Simulation summary

- clean (111) surface of copper, RuO4 adsorbed on a full inhibitor layer of benzenethiol (bound by PhSH → C6H5S* + ½ H2; 5.4 per nm²), A = 1.48 nm², P = 10 Pa: transition-state theory on rev-vdW-DF2//r2SCAN+rVV10 (remark: not checked against measurements; the adsorbed precursor is ionized, so this holds only at about one per cell; with estimated vibrations) lg θeq for molecular adsorption at 250 °C, with no reactions considered -4.5
- a-SiO2 with an OH site density of 4.1 sites/nm², (1-ethyl-1,4-cyclohexadiene)(ethylbenzene)ruthenium adsorbed on a full inhibitor layer of acetic acid (bound by AcOH + OH* → C2H3O2* + H2O; 3.4 per nm²), A = 1.45 nm², P = 10 Pa: transition-state theory on HSE06-D3(BJ)//r2SCAN+rVV10 (remark: not checked against measurements; one patch of a glass that a learned potential made; the slab has a lower form; with estimated vibrations) lg θeq for molecular adsorption at 250 °C, with no reactions considered -7.9
- amorphous Al2O3 with 7.2 OH per nm², MoO2Cl2 adsorbed on a full inhibitor layer of (dimethylamino)trimethylsilane (bound by SiMe3(NMe2) + H* → SiC3H9* + C2H7N; 2.7 per nm²), 1.11 nm² cell, gas at 10 Pa: transition-state theory on optB88-vdW//r2SCAN+rVV10 (remark: not checked against measurements; one patch of a glass that a learned potential made; the slab has a lower form; with estimated vibrations) lg θeq for molecular adsorption at 400 °C, with no reactions considered -7.5
- amorphous Si3N4 film surface with NH2 and NH site densities of 4.3 and 4.3 nm⁻², respectively, (cyclopentadienyl)tris(dimethylamido)hafnium adsorbed on a full inhibitor layer of trichloro(propyl)silane (bound by Si(nPr)Cl3 + H* → SiC3H7Cl2* + HCl; 2.6 per nm²), less one molecule per cell,, A = 1.16 nm², P = 10 Pa: transition-state theory on rev-vdW-DF2//r2SCAN+rVV10 (remark: not checked against measurements; one patch of a glass that a learned potential made; the slab has a lower form; with estimated vibrations) lg θeq for molecular adsorption at 250 °C, with no reactions considered -9.7
- Mo(110)-(2×1)-O (0.5 ML, threefold hollow sites), Mo(CO)6 adsorbed, A = 1.12 nm², P = 10 Pa: transition-state theory on r2SCAN+rVV10 (remark: not checked against measurements) lg θeq for molecular adsorption at 250 °C, with no reactions considered -6.5
- clean (110) surface of tungsten, acetone adsorbed, A = 1.13 nm², P = 10 Pa: transition-state theory on r2SCAN+rVV10 (remark: the adsorbed molecule has a nearly broken bond) lg θeq for molecular adsorption at 250 °C, with no reactions considered 0.0
- a-HfO2 with an OH site density of 6.7 sites/nm², HfCl4 adsorbed on a full inhibitor layer of butylphosphonic acid (bound by BuPO3H2 + OH* → PC4H10O3* + H2O; 3.3 per nm²), less one molecule per cell,, A = 1.19 nm², P = 10 Pa: transition-state theory on optB88-vdW//r2SCAN+rVV10 (remark: not checked against measurements; one patch of a glass that a learned potential made; with estimated vibrations) lg θeq for molecular adsorption at 250 °C, with no reactions considered 0.0
- clean (0001) surface of ruthenium, tricarbonyl(1,3-cyclohexadiene)ruthenium adsorbed on a full inhibitor layer of aniline (bound by aniline → C6H6N* + ½ H2; 1.9 per nm²), A = 1.57 nm², P = 10 Pa: transition-state theory on rev-vdW-DF2//r2SCAN+rVV10 (remark: not checked against measurements; with estimated vibrations) lg θeq for molecular adsorption at 250 °C, with no reactions considered -7.9
- bare TiN(100), RuO4 adsorbed on a full inhibitor layer of pivalic acid (bound by tBuCOOH → C5H9O2* + ½ H2; 3.9 per nm²), 1.78 nm² cell, gas at 10 Pa: transition-state theory on optB88-vdW//r2SCAN+rVV10 (remark: not checked against measurements; each molecule is taken to wait as the bound ion; its electronic state is in doubt; the adsorbed precursor is ionized, so this holds only at about one per cell; the reference layer relaxed to a lower form; with estimated vibrations) lg θeq for molecular adsorption at 250 °C, with no reactions considered -2.1
- adsorbate-free (010) face of NiSi (Miller indices referred to the Pnma cell with b shortest), butanethiol adsorbed, A = 1.13 nm², P = 10 Pa: transition-state theory on optB88-vdW//r2SCAN+rVV10 (remark: not checked against measurements; the slab has a lower form) lg θeq for molecular adsorption at 250 °C, with no reactions considered -2.4